Calculations on the reaction SiMe3(NEt2) → SiMe3* + NEt2* (with one of the surface's OH pulled off it and onto the Si, so that the unit has no bond to the surface; SiMe3(NEt2) = (diethylamino)trimethylsilane) on amorphous HfO2 with 6.7×10¹⁴ OH/cm² (10 Pa gas pressure, 1.19 nm² cell) with transition-state theory on optB88-vdW//r2SCAN+rVV10 (remark: r2SCAN+rVV10 missed its lab check on sticking probabilities; a product has no bond to the surface, and might desorb; one patch of a glass that a learned potential made; the product can fall back, so it assumes a further step that takes 1 s; with estimated vibrations) yield a log10 of the net turnover frequency in s⁻¹ at 150 °C, neglecting competing reactions of -11.5, a log10 of the net turnover frequency in s⁻¹ at 250 °C, neglecting competing reactions of -11.6, a log10 of the net turnover frequency in s⁻¹ at 350 °C, neglecting competing reactions of -12.5 and a log10 of the net turnover frequency in s⁻¹ at 450 °C, neglecting competing reactions of -13.2.
Calculations on the reaction [C7H5O2]* + HfCl4 → Cl* + [C7H5O2]HfCl3* at a full inhibitor layer of benzoic acid (bound by PhCOOH → C7H5O2* + ½ H2; 2.0 per nm²) on bare W(110) (1.48 nm² cell, gas at 10 Pa) with transition-state theory on rev-vdW-DF2//r2SCAN+rVV10 (remark: not checked against measurements; a higher saddle may lie on the way; from a constrained structure, not a true saddle; the constraint may raise the top; the product can fall back, so it assumes a further step that takes 1 s; with estimated vibrations) yield a log10 of the net turnover frequency in s⁻¹ at 150 °C, neglecting competing reactions of -9.6, a log10 of the net turnover frequency in s⁻¹ at 250 °C, neglecting competing reactions of -10.5 and a log10 of the net turnover frequency in s⁻¹ at 350 °C, neglecting competing reactions of -11.0.
With transition-state theory on r2SCAN+rVV10, we obtain for the reaction O-[C3H9Si]* + TiI4 → O-TiI3* + [C3H9Si]I at a full inhibitor layer of (dimethylamino)trimethylsilane (bound by SiMe3(NMe2) + H* → SiC3H9* + C2H7N; 2.8 per nm²) on amorphous SiO2 with 4.1×10¹⁴ OH/cm² (10 Pa gas pressure, 1.45 nm² cell) (remark: not checked against measurements; one patch of a glass that a learned potential made; the slab has a lower form; with estimated vibrations) a log10 of the net turnover frequency in s⁻¹ at 250 °C, neglecting competing reactions of -21.5, a log10 of the net turnover frequency in s⁻¹ at 400 °C, neglecting competing reactions of -17.2 and a log10 of the net turnover frequency in s⁻¹ at 550 °C, neglecting competing reactions of -14.4.
With transition-state theory on optB88-vdW//r2SCAN+rVV10, we obtain for the reaction MoCl5 → MoCl4* + Cl* at a full inhibitor layer of butanoic acid (bound by nPrCOOH → C4H7O2* + ½ H2; 5.6 per nm²) on TiN(100) (clean surface) (10 Pa gas pressure, 1.78 nm² cell) (remark: not checked against measurements; a product has no bond to the surface, and might desorb; an unconfirmed saddle; each molecule is taken to wait as the bound ion; the adsorbed precursor is ionized, so this holds only at about one per cell; the product can fall back, so it assumes a further step that takes 1 s; with estimated vibrations) a log10 of the net turnover frequency in s⁻¹ at 250 °C, neglecting competing reactions of -20.6, a log10 of the net turnover frequency in s⁻¹ at 400 °C, neglecting competing reactions of -18.2 and a log10 of the net turnover frequency in s⁻¹ at 550 °C, neglecting competing reactions of -17.6.
With transition-state theory on r2SCAN+rVV10, we obtain for the reaction TiI4 → TiI3* + I* at a full inhibitor layer of butanethiol (bound by BuSH → C4H9S* + ½ H2; 6.1 per nm²) on clean (111) facet of Cu (10 Pa gas pressure, 1.48 nm² cell) (remark: not checked against measurements; a surface atom is drawn up, over an unknown barrier; from a constrained structure, not a true saddle; its electronic state is in doubt; the final products' energy is unknown; with estimated vibrations) a log10 of the net turnover frequency in s⁻¹ at 250 °C, neglecting competing reactions of -21.7, a log10 of the net turnover frequency in s⁻¹ at 400 °C, neglecting competing reactions of -17.0 and a log10 of the net turnover frequency in s⁻¹ at 550 °C, neglecting competing reactions of -14.0.
With transition-state theory on HSE06-D3(BJ)//r2SCAN+rVV10, we obtain for the reaction Si-H* + Hf(NEtMe)4 → Si-Hf(NEtMe)3* + HNEtMe (Hf(NEtMe)4 = tetrakis(ethylmethylamido)hafnium) on Si(100)(2×1) saturated with one NH2/H pair per dimer (all NH2 on one side of the row) (10 Pa gas pressure, 1.18 nm² cell) (remark: r2SCAN+rVV10 missed its lab check on sticking probabilities; a lower path may exist; crowded by its periodic images; with estimated vibrations) a log10 of the net turnover frequency in s⁻¹ at 150 °C, neglecting competing reactions of -4.7, a log10 of the net turnover frequency in s⁻¹ at 250 °C, neglecting competing reactions of -4.8, a log10 of the net turnover frequency in s⁻¹ at 350 °C, neglecting competing reactions of -4.8 and a log10 of the net turnover frequency in s⁻¹ at 450 °C, neglecting competing reactions of -4.9.
With transition-state theory on ωB97M-V//r2SCAN+rVV10, we obtain for the reaction O-[C3H9Si]* + Ru(EtCp)2 → O-Ru(EtCp)* + [C3H9Si]EtCp (Ru(EtCp)2 = bis(ethylcyclopentadienyl)ruthenium) at a full inhibitor layer of (dimethylamino)trimethylsilane (bound by SiMe3(NMe2) + H* → SiC3H9* + C2H7N; 2.5 per nm²), less one molecule per cell, on a-Si2N2O (NH2: 1.7 nm⁻², OH: 3.4 nm⁻², NH: 3.4 nm⁻²) (10 Pa gas pressure, 1.18 nm² cell) (remark: not checked against measurements; a higher saddle may lie on the way; from a constrained structure, not a true saddle; its edge-sharing tetrahedra may be unusually reactive; one patch of a glass that a learned potential made; the slab has a lower form; with estimated vibrations) a log10 of the net turnover frequency in s⁻¹ at 150 °C, neglecting competing reactions of -43.0, a log10 of the net turnover frequency in s⁻¹ at 250 °C, neglecting competing reactions of -35.1 and a log10 of the net turnover frequency in s⁻¹ at 350 °C, neglecting competing reactions of -29.7.
With transition-state theory on r2SCAN+rVV10, we obtain for the reaction Hf(NMe2)4 → Hf(NMe2)3* + NMe2* (Hf(NMe2)4 = tetrakis(dimethylamido)hafnium) at a full inhibitor layer of p-toluidine (bound by toluidine → C7H8N* + ½ H2; 1.9 per nm²) on clean (0001) facet of Ru (10 Pa gas pressure, 1.57 nm² cell) (remark: not checked against measurements; from a constrained structure, not a true saddle; the inhibitors move aside, over an unknown barrier; the product can fall back, so it assumes a further step that takes 1 s; with estimated vibrations) a log10 of the net turnover frequency in s⁻¹ at 150 °C, neglecting competing reactions of -20.7, a log10 of the net turnover frequency in s⁻¹ at 250 °C, neglecting competing reactions of -20.6 and a log10 of the net turnover frequency in s⁻¹ at 350 °C, neglecting competing reactions of -20.4.
With transition-state theory on r2SCAN+rVV10, we obtain for the reaction Mo(NMe2)3* + H2 → MoH(NMe2)2* + HNMe2 (with further changes of bonds) on hydroxylated monoclinic ZrO2(-111), with 4.5 bridging OH per nm², carrying the product of O-H* + Mo(NMe2)4 → O-Mo(NMe2)3* + HNMe2 (10 Pa gas pressure, 1.33 nm² cell) (remark: not checked against measurements; a barrierless path may exist; a bond of the adsorbed molecule is much longer than in the gas; a structure isn't fully relaxed; includes a rearrangement of the surface; other bonds change too; the precursor's own reaction is doubtful) a log10 of the net turnover frequency in s⁻¹ at 150 °C, neglecting competing reactions of -7.0, a log10 of the net turnover frequency in s⁻¹ at 250 °C, neglecting competing reactions of -5.2, a log10 of the net turnover frequency in s⁻¹ at 350 °C, neglecting competing reactions of -4.1 and a log10 of the net turnover frequency in s⁻¹ at 450 °C, neglecting competing reactions of -3.2.
With transition-state theory on HSE06-D3(BJ)//r2SCAN+rVV10, we obtain for the reaction Cl* + Si3H8 → H* + SiH(SiH3)2Cl on Si0.5Ge0.5(100)-(2×1) slab with one Cl adsorbed on each atom of the surface dimers (10 Pa gas pressure, 1.22 nm² cell) (remark: r2SCAN+rVV10 missed its lab check on sticking probabilities; one random arrangement of the alloy) a log10 of the net turnover frequency in s⁻¹ at 150 °C, neglecting competing reactions of -13.5, a log10 of the net turnover frequency in s⁻¹ at 250 °C, neglecting competing reactions of -11.1, a log10 of the net turnover frequency in s⁻¹ at 350 °C, neglecting competing reactions of -9.5 and a log10 of the net turnover frequency in s⁻¹ at 450 °C, neglecting competing reactions of -8.3.
Calculations on the reaction C6H11O* + H2O → C6H12O + OH* at a full inhibitor layer of 3-hexyne (bound by hexyne + H* → C6H11*; 2.8 per nm²) on wurtzite-type CoO(0001) surface with a bridging OH coverage of 5.7 nm⁻² (model of the native oxide of Co) (10 Pa gas pressure, 1.40 nm² cell) with transition-state theory on r2SCAN+rVV10 (remark: this method missed its lab check on layers' densities and losses; a higher saddle may lie on the way; includes a rearrangement of the surface; the top comes before the co-reactant splits) yield a log10 of the net turnover frequency in s⁻¹ at 150 °C, neglecting competing reactions of -4.2, a log10 of the net turnover frequency in s⁻¹ at 250 °C, neglecting competing reactions of -3.3, a log10 of the net turnover frequency in s⁻¹ at 350 °C, neglecting competing reactions of -2.6 and a log10 of the net turnover frequency in s⁻¹ at 450 °C, neglecting competing reactions of -2.1.
Calculations on the reaction O-H* + WCl5 → O-WCl4* + HCl at a full inhibitor layer of bis(dimethylamino)dimethylsilane (bound by SiMe2(NMe2)2 + H* → SiC4H12N* + C2H7N; 1.8 per nm²) on amorphous Al2O3 with 7.2×10¹⁴ OH/cm² (10 Pa gas pressure, 1.11 nm² cell) with transition-state theory on optB88-vdW//r2SCAN+rVV10 (remark: not checked against measurements; from a constrained structure, not a true saddle; one patch of a glass that a learned potential made; the slab has a lower form; the top may be a constrained point on the way into the layer; with estimated vibrations) yield a log10 of the net turnover frequency in s⁻¹ at 250 °C, neglecting competing reactions of 2.3, a log10 of the net turnover frequency in s⁻¹ at 400 °C, neglecting competing reactions of 1.6 and a log10 of the net turnover frequency in s⁻¹ at 550 °C, neglecting competing reactions of 1.2.